DFT results

formula & symmetry & method & bulk modulus B$_0$ [GPa] & lab value \\
\hline
Ba$_3$Bi$_4$ & Fdd2, no. 43 & r²SCAN+rVV10 & 28 & - \\
Ba$_3$O$_2$ & I4$_1$md, no. 109 & DFT-r2SCAN & 19 & - \\
Co$_5$Ir$_3$ & C2/c, no. 15 & DFT-r2SCAN & 257 & - \\
MAX-phase Ta$_2$GaC & - & DFT-PBEsol & 211 & - \\
Dy$_3$Fe$_2$Si$_3$ & Cmcm, no. 63 & DFT-r2SCAN & 94 & - \\
Ir5Be6Ga & Immm & DFT-r2SCAN & 235 & - \\
rhombohedral Al$_4$C$_3$ & - & DFT-r2SCAN & 171 & bulk modulus 233 GPa \\
LaCu & Pnma, no. 62 & DFT-r2SCAN & 53 & - \\